Formula	Space group	Case	Method	Remark	Substitutional energy [eV]
SnS2	I41/amd	Ta substituting for Sn, 1 in 8	DFT (r2SCAN)	doubtful	-1.44